Compound & Space group & System & Method & Remark & Result \\
\hline
reaction MoCp(CO)2(NO)* → Mo(CO)2(NO)* + (Cp)* on Mo(110) precovered with 1.1 (Cp) per nm² & - & slab area 1.75 × 10⁻¹⁴ cm² per cell & rev-vdW-DF2 & DFT didn't follow the whole path & stretched Mo-C bond length in the TS geometry (bond breaking) 2.45 angstrom; magnitude of the TS imaginary frequency with the slab atoms held fixed 90 cm⁻¹; net charge on the adsorbate at the saddle point (Bader partitioning) -3.15 e; ZPE difference between transition state and initial state -0.14 eV \\
RP-structured Sr$_{3}$Zr$_{2}$O$_{7}$ & - & (001) film at -2% biaxial strain, space group Cmc21 & r2SCAN+rVV10 & not checked against measurements & proportion of the valence band edge derived from oxygen states 0.95; relative contribution of Zr orbitals to the CB edge 0.73; relative contribution of Sr orbitals to the CB edge 0.19; relative contribution of O orbitals to the CB edge 0.08 \\
amorphous InGaZnO$_{4}$ generated with a cooling rate of 270 K/ps & - & O atom (bonded to 2 In and 1 Ga; 3.33 Å from the defect) at an O vacancy holding two H (charge +2; as one H on metal and a hydroxyl; the missing O was bonded to 2 In and 2 Ga; nearest metals Ga at 1.8 Å, In at 2.0 Å, Ga at 2.4 Å, In at 2.6 Å and In at 3.7 Å) & LAK on r2SCAN geometries & such values missed their lab check; a learned potential made the glass & ¹⁷O C_Q 5.61 MHz \\
hydroxylated monoclinic ZrO2(-111), with 2.3 terminal OH, 2.3 bridging OH and 2.3 H2O per nm² & - & reaction O-H* + Hf(NEtMe)4 → O-Hf(NEtMe)3* + HNEtMe (first ligand exchange), slab model with a 1.33 nm² lateral cell & rev-vdW-DF2//r2SCAN+rVV10 & not checked against measurements; other bonds change too & adsorption energy prior to reaction, negative for binding -1.14 eV \\
clean NiSi(010) (Pnma setting, b the shortest axis) & - & Cl atom (in AlCl2; bonded to Al, and to Ni of the surface) of reacted AlMeCl2 (split into AlCl2 (on Ni and Si) and CH3 (on Si)), areal coverage of 0.89 per square nanometer & r2SCAN on r2SCAN+rVV10 geometries & the thin slab distorts; the surface is metastable, as it has a lower form; other products may be lower & Bader charge on Cl in the ground state -0.74 e; Bader atomic charge q(Cl) in the core-hole final state, hole charge counted -0.09 e; adsorbate Bader electron gain in the core-hole state (overstates charge transfer) 0.52 \\
HfZrO4 & Pc & vacancy of Hf, polar orthorhombic phase, Hf and Zr in alternate (001) planes, charge -1, spin 1/2, about C1 symmetry & HSE06 & the state is in doubt & combined contribution of all hafnium atoms to the net spin magnetisation 0.01 electrons; combined contribution of all oxygen atoms to the net spin magnetisation 0.99 electrons; combined contribution of all zirconium atoms to the net spin magnetisation 0.00 electrons \\
(111)-oriented Si slab with each top Si atom singly terminated by H & - & recoil ejection of H from the surface, outermost H coordinated to 1 Si of the surface, one run after a 3.642 eV kick straight out along the normal, lateral cell area 1.15 nm², 0 K & r2SCAN molecular dynamics & - & m(H) within the atomic spheres at t = 2.16 fs 0.00 μ_B; m(H) within the atomic spheres at t = 5.06 fs 0.00 μ_B; m(H) within the atomic spheres at t = 9.53 fs 0.32 μ_B; m(H) within the atomic spheres at t = 14.91 fs 0.36 μ_B \\
gas-phase reaction Ta(CH3O)5 → TaO(CH3O)4 + CH3 & - & - & PBE0-D3(BJ) & not checked against measurements & Δ$_{r}$H(298 K) 353.6 kJ/mol; entropy of reaction at 298 K and 1 bar 165 J/(mol K) \\
α-cristobalite SiO2(101) with 4.9 single silanols per nm² & - & etch step (*O)3Si(CF3) + HF(g) + H2O(g) → (*O)2SiF(CF3) + *OH + H2O(g) (HF breaking the Si-O back bond, with H2O as the proton's relay), 1.63 nm² cell & r2SCAN+rVV10 & this method missed its lab check on barriers; a better way to the gas may need less; a lower path may exist; the saddle may be that of another motion & overall energy barrier (largest increase from any state to a subsequent one, including desorption) 2.19 eV \\
breaking of the silicon-silicon bond in SiHF$_{2}$-SiH$_{3}$ (a molecular model of silicon) by the OH⁻ ion in water & - & associative pathway, 3 additional explicit waters, etchant concentration 1 mol/L & r2SCAN-D4/SMD//B3LYP-D4 & this method missed its lab check; no saddle was found, so a constrained structure stands in for it & Gibbs free energy of the first transition state (Si-O bond formation and H transfer) relative to the separated reactants at 25 °C 32.3 kJ/mol \\
*CH$_{2}$NCHC → *CHNCHC + *H on the Co/Si-terminated CoSi(100) facet & - & - & r2SCAN+rVV10//rev-vdW-DF2 & the same calculation in rev-vdW-DF2 missed its lab check; the slab's lower magnetic state isn't used & energy barrier for the surface reaction from the adsorbed initial state 0.79 eV \\
the gas-phase reaction TiPh(NMe2)3 → Ti(NMe2)3 + Ph & - & - & PBE0-D3(BJ) & not checked against measurements & BDE at 298 K 308.3 kJ/mol; entropy of reaction at 298 K and 1 bar 182 J/(mol K) \\